Simulation summary

| Crystal | Space group | Theory | Change in cohesive energy on going from DFT to diffusion QMC [eV per atom] |
|---|---|---|---|
| Rb2S5 | P212121 | diffusion Monte Carlo on cohesion (with LDA's fixed nodes, against r2SCAN) | -0.06 |
| Na2C2O4 | P21/c | diffusion Monte Carlo on cohesion (with LDA's fixed nodes, against r2SCAN+rVV10) | -0.15 |
| RbK2(CO3)F | C2 | diffusion Monte Carlo on cohesion (with LDA's fixed nodes, against r2SCAN) | -0.03 |
| ordered Sr0.5Ca0.5O | P4/mmm | diffusion Monte Carlo on cohesion (with LDA's fixed nodes, against r2SCAN) | -0.13 |
| Na4B2O5 | C2/c | diffusion Monte Carlo on cohesion (with LDA's fixed nodes, against r2SCAN) | 0.00 |
| Rb2SiS3 | C2/m | diffusion Monte Carlo on cohesion (with LDA's fixed nodes, against r2SCAN+rVV10) | -0.08 |
| ZrSeS | P3m1 | diffusion Monte Carlo on cohesion (with LDA's fixed nodes, against r2SCAN+rVV10) | -0.09 |
| Ba3P14 | P21/c | diffusion Monte Carlo on cohesion (with LDA's fixed nodes, against r2SCAN+rVV10) | -0.29 |
| ordered MgTe0.5Se0.5 | R3m | diffusion Monte Carlo on cohesion (with LDA's fixed nodes, against r2SCAN+rVV10) | -0.12 |
| Cs3Ca2Cl7 | I4/mmm | diffusion Monte Carlo on cohesion (with LDA's fixed nodes, against r2SCAN) | 0.07 |
| PbFCl-type barium bromide fluoride | - | diffusion Monte Carlo on cohesion (with LDA's fixed nodes, against r2SCAN+rVV10) | -0.15 |
| monoclinic Na3YCl6 | P21/c | diffusion Monte Carlo on cohesion (with LDA's fixed nodes, against r2SCAN) | 0.04 |
| SrMg2Sb2 | P-3m1 | diffusion Monte Carlo on cohesion (with LDA's fixed nodes, against r2SCAN+rVV10) | -0.21 |
| C4H4N2 | Pnnm | diffusion Monte Carlo on cohesion (with LDA's fixed nodes, against r2SCAN+rVV10) | -0.02 |
| alpha-quartz silicon(IV) oxide | - | diffusion Monte Carlo on cohesion (with LDA's fixed nodes, against r2SCAN) | 0.05 |
| dimagnesium silicate (Mg2SiO4) | P-3m1 | diffusion Monte Carlo on cohesion (with LDA's fixed nodes, against r2SCAN) | -0.01 |
| calcium monoaluminate (CaAl2O4) | P21 | diffusion Monte Carlo on cohesion (with LDA's fixed nodes, against r2SCAN) | -0.05 |
| SbSiTe3 | R-3 | diffusion Monte Carlo on cohesion (with LDA's fixed nodes, against r2SCAN) | 0.06 |
| hexagonal lithium tetrahydridoborate | P63mc | diffusion Monte Carlo on cohesion (with LDA's fixed nodes, against r2SCAN) | 0.00 |
| KNaS2O7 | P-1 | diffusion Monte Carlo on cohesion (with LDA's fixed nodes, against r2SCAN+rVV10) | -0.14 |
| CaB2C2 | I4/mcm | diffusion Monte Carlo on cohesion (with LDA's fixed nodes, against r2SCAN+rVV10) | -0.25 |
| hexagonal Li3P | P63/mmc | diffusion Monte Carlo on cohesion (with LDA's fixed nodes, against r2SCAN) | 0.01 |
| ordered AlAs0.75P0.25 | P-43m | diffusion Monte Carlo on cohesion (with LDA's fixed nodes, against r2SCAN) | -0.02 |
| NaBaTeF | P4/nmm | diffusion Monte Carlo on cohesion (with LDA's fixed nodes, against r2SCAN+rVV10) | -0.10 |
| lithium scandium tetrafluoride (LiScF4) | Pbcn | diffusion Monte Carlo on cohesion (with LDA's fixed nodes, against r2SCAN) | 0.02 |
| CaZn2N2 | P-3m1 | diffusion Monte Carlo on cohesion (with LDA's fixed nodes, against r2SCAN) | -0.14 |
| AlSiCN | P3m1 | diffusion Monte Carlo on cohesion (with LDA's fixed nodes, against r2SCAN) | 0.03 |
| tristrontium aluminate (Sr3Al2O6) | I4/mmm | diffusion Monte Carlo on cohesion (with LDA's fixed nodes, against r2SCAN) | -0.06 |
| wurtzite boron monophosphide | P63mc | diffusion Monte Carlo on cohesion (with LDA's fixed nodes, against r2SCAN) | -0.10 |
| Ba(H2Se)(SeH)2 | Pmc21 | diffusion Monte Carlo on cohesion (with LDA's fixed nodes, against r2SCAN+rVV10) | -0.05 |
| Si3P4 | I-42m | diffusion Monte Carlo on cohesion (with LDA's fixed nodes, against r2SCAN) | 0.00 |
| strontium disulfide (SrS2) | I4/mcm | diffusion Monte Carlo on cohesion (with LDA's fixed nodes, against r2SCAN) | -0.05 |